DFT results

Task: estimate the LDA on PBEsol geometries result for Hf randomly substituted for Cu in Cu [Fm-3m, no. 225] (N_defects/N_sites = 12.0/100).
Answer: Fermi-level DOS per atom 0.41 states/(eV atom)